the Ti + Cd system (two neutral atoms in free space) (minimum-energy electronic state among those found) was studied in scalar-relativistic r2SCAN (remark: the basis may hold a barely bound electron too tightly), where its relative energy E_rel of the second-lowest vs. the lowest electronic configuration found at 0.25 Å equals 0.48 eV.

Within r2SCAN+rVV10//rev-vdW-DF2, CHCHCHCCH* dissociation into CHCHCCH* and CH* on the Al-terminated θ-CuAl2(001) surface (remark: not checked against measurements) is found to have a reaction energy with each species adsorbed separately of 0.20 eV.

Within r2SCAN-D4/SMD//B3LYP-D4, the aqueous-phase peracetic acid oxidation of the Si-Ge bond in a Si(GeH3)2F-GeH3 cluster representing SiGe (stepwise oxidative pathway, 1 M etchant, 3 added explicit waters) (remark: this method missed its lab check; the change with temperature is unreliable; ωB97M-V's barriers for Ge and SiGe are far above those from measured etch rates) is found to have a log10 k (Eyring, per bond, k in s⁻¹, 80 °C, 1 M etchant) of 5.3.

The reaction Hf* + 4 F* + 4 SiBr4(g) → Hf vacancy + HfBr4(g) + 4 SiFBr3(g) at a top Hf atom (originally bonded to 5 F and 1 O) on amorphous HfO2 surface with an F coverage of 6.7 nm⁻² (surface area of 1.19 nm² per cell) was studied in ωB97M-V//r2SCAN+rVV10 (remark: r2SCAN+rVV10 missed its lab check on which materials etch; one patch of a glass that a learned potential made; the surface is metastable, as it has a lower form), where its ΔE_overall per atom removed equals 3.12 eV.

gaseous TeH(OEt)⁻ (doublet, anion of: ethoxohydridotellurium) was studied in ωB97X-D3(BJ), where its vibrational zero-point energy equals 2.012 eV.

Within r2SCAN+rVV10, one NH3 molecule on free-standing nanoporous graphene (one C6 ring removed, 6 pore-edge C atoms replaced by O) (in the van der Waals well) is found to have a largest shift in position of a sheet atom of 0.02 angstrom and a magnetic moment from the integrated net spin density of 0.00 μB.

gaseous CoCl (name: cobalt monochloride) was studied in ωB97M-V//ωB97X-D3(BJ) (remark: not checked against measurements), where its adiabatic ionization energy equals 8.75 eV, its vertical EA equals 1.27 eV, its adiabatic electron affinity EA_ad equals 1.36 eV and its vertical electron detachment energy of the anion equals 1.58 eV.

A surface Al atom (bonded to 6 Ni and 2 Al, and to N of the adsorbate; 0.2 Å above the adsorbate-free surface's top heavy atom) beside intact adsorbed HNMe2 on clean (110)-oriented NiAl surface (θ = 1.08 nm⁻²) was studied in RPBE ΔSCF on r2SCAN+rVV10 geometries (remark: its lab check passed, but had no case like this), where its ΔBE(Al 2p3/2) vs. the substrate peak equals 0.30 eV.

the gas-phase oxygen transfer RhCp + N2O → RhOCp + N2 was studied in PW6B95-D3(BJ)//ωB97X-D3(BJ) (remark: the same calculation in ωB97M-V missed its lab check on activation energies), where its enthalpy barrier at 298 K with respect to the free reactants on the triplet potential energy surface equals -23.8 kJ/mol.

Within transition-state theory on rev-vdW-DF2//r2SCAN+rVV10, SiH3Cl adsorbed on a-Si2N2O surface with 1.7 NH2 nm⁻², 3.4 OH nm⁻² and 3.4 NH nm⁻² (A = 1.18 nm² per cell) (remark: not checked against measurements; one patch of a glass that a learned potential made; the slab has a lower form) is found to have a log10 of the molecular desorption rate constant in s⁻¹ at 150 °C of 12.5.

Within transition-state theory on rev-vdW-DF2//r2SCAN+rVV10, the reaction SiH3CH3(g) → SiH2CH3* + H* (dissociative adsorption) at the two atoms of one dimer (bare Si and bare Si) on otherwise H-covered Si(001) with a (2×1) reconstruction (A = 2.36 nm² per surface cell) (remark: r2SCAN+rVV10 missed its lab check on barriers) is found to have a log10 of the surface reaction rate constant in s⁻¹, starting from the adsorbed state, at 800 °C of 10.5 and a log10 of the surface reaction rate constant in s⁻¹, starting from the adsorbed state, at 1000 °C of 10.7.

Within LAK on r2SCAN geometries, a Ga atom (neighbours O at 1.81, 1.83 and 1.87 Å; nearest metal Ga at 3.12 Å; 1.88 Å from the defect) with the most spin in its sphere at an O vacancy (charge +1; the missing O was bonded to 2 Ga and 1 Zn; nearest metals Ga at 1.9 Å, Zn at 1.9 Å, Ga at 1.9 Å, Ga at 3.1 Å and Ga at 3.3 Å) in amorphous In-Ga-Zn oxide (In:Ga:Zn = 1:2:1) (remark: not checked against measurements; a learned potential made the glass; the structure isn't a minimum in HSE06; the isotropic part lacks core polarization; this form is never the stable one in HSE06) is found to have a Fermi contact term of the ⁶⁹Ga nucleus of 874 MHz, a smallest-magnitude ⁶⁹Ga A-tensor principal value of 825 MHz, a ⁶⁹Ga hyperfine tensor eigenvalue of second-largest magnitude of 825 MHz and a largest-magnitude principal value of the ⁶⁹Ga hyperfine tensor of 971 MHz.

La_Al in the Mo(110)/a-Al2O3/Mo(110) stack (in a-Al2O3, 5.6 Å from the outermost atomic plane of the electrode at interface 1, coordinated by 4 O, 8.9×10¹³ cm⁻²) was studied in LAK (remark: one site in one model; includes a wider rearrangement of the stack; not checked against measurements), where its formation energy at the electrode's Fermi level (against double hcp La and fcc Al) equals -1.39 eV.

An In atom (neighbours O at 2.07, 2.11 and 2.18 Å; H at 1.70 Å; nearest metal Ga at 3.32 Å; 1.7 Å from the defect) at interstitial H (charge -1; as H on metal; nearest metals In at 1.7 Å, Zn at 2.5 Å, Ga at 2.7 Å, Ga at 2.7 Å and Ga at 3.6 Å) in amorphous InGaZnO4 (cooled at 3 K/ps) was studied in DFT (r2SCAN) (remark: not checked against measurements; a learned potential made the glass; usually not the lowest form at this charge; includes a lasting rearrangement of the glass; without the cell's charged background, about 0.2 eV higher per unit of positive charge; with the core hole its sign may differ), where its In 1s binding energy shift without final-state effects, relative to the In average in the defect-free film equals 0.67 eV and its initial-state In 1s core-level binding energy shift relative to the same atom in the defect-free structure equals -0.12 eV.

a single Ru atom adsorbed on Cu(110) was studied in r2SCAN+rVV10 (remark: the adatom is metastable, as it's lower once it enters or rearranges the surface), where its energy change upon incorporation by exchange with a surface atom equals -0.199 eV.

Within RPBE//rev-vdW-DF2, the reaction Ir(C2H5)Cl2* → IrCl2* + C2H5* on Ir(111) (remark: this method puts whole depositions too far uphill; a bond is so stretched that an adsorbate may be little more than its pieces) is found to have a reaction energy with each species adsorbed separately of -0.21 eV.

MoOCl4 on a-SiO2 with 4.1 F per nm² (adsorbed as the whole molecule, 0.69 per square nanometre) was studied in HSE06-D3//r2SCAN+rVV10 (remark: not checked against measurements; one small patch, and a learned potential made the glass; the surface is metastable, as it has a lower form; at best metastable, as a reacted form is lower in r2SCAN+rVV10), where its adsorption energy (negative if bound) equals -0.88 eV.

The point defect Al_{Co} in fluorite-type CoSi2 was studied in DFT (r2SCAN) (remark: not checked against measurements), where its V_rel equals 10.5 Å³, its biaxial strain coefficient of the formation energy, (001) plane, tensile strain positive equals -103 meV/% and its slope of defect formation energy vs. axial tensile strain, uniaxial stress in the [100] direction equals -32 meV/%.

oxygen vacancy (V_O) close to the interface between amorphous Al2O3 and amorphous InGaZn4O7 (d = 2.6 Å from interface 2 into a-InGaZn4O7, local coordination 3 × In) was studied in TASK (remark: one site in one model; the glass itself may hold the carrier; not converged with the cell's size; a lower structure may be missing; the same calculation in HSE06 missed its lab check), where its (+2/0) charge transition level above the a-InGaZn4O7 VBM equals 1.59 eV.

Dicarbonyl(cyclopentadienyl)(ethyl)ruthenium adsorbed on bare tungsten(110) (surface cell area 1.13 nm², p = 10 Pa) was studied in transition-state theory on r2SCAN+rVV10, where its lg θ_eq for molecular adsorption at 250 °C, with no reactions considered equals 0.0.

Within HSE06 on r2SCAN+rVV10 geometries, B3-type AlN with Y at 8.33% cation-site occupancy (unstressed, disorder represented by a single Al44Y4N48 quasirandom cell) (remark: not checked against measurements) is found to have a valence band offset relative to the wurtzite phase (anion-aligned) of -0.11 eV and a conduction-band offset relative to the wurtzite phase, aligned at the anions of -0.85 eV.

Within ωB97X-D3(BJ), gaseous Rh(SiH2Cl)Cl2(PF3) is found to have a molecular dipole moment of 2.38 D.

Within RPBE//rev-vdW-DF2, the reaction Ru(chd)(CO)3* + O* → Ru(CO)3* + cyclo[CH(O)CH2CH2CHCHCH]* on Ru(0001) precovered with 7.5 O per nm² (1.59 nm² cell, chd: 1,3-cyclohexadiene) (remark: the barrier may be too high, as the path starts above the reactants' lowest state; only an estimate, as no saddle converged; the clean surface's cell may differ in width; the clean surface's value is doubtful) is found to have an E_TS(covered) − E_TS(clean), both relative to the gas phase of 2.58 eV.

Within hybrid DFT (HSE06), interstitial O near the interface of amorphous HfO2 on amorphous InGaZn4O7 (4.3 Å into the amorphous HfO2 from interface 1, bonded to 2 Hf + 1 O at charge +2, bonded to 3 Hf at charge -2) (remark: one site in one model) is found to have an integrated spin density in charge state -1 of 1 μB, a length of the shortest bond formed by the O atom, with Hf, charge state -1 of 2.019 angstrom, an IAO partial charge on O (charge state -1) of -0.74 e and a max. Hirshfeld spin per atom (O, q = -1) of 0.73 μB.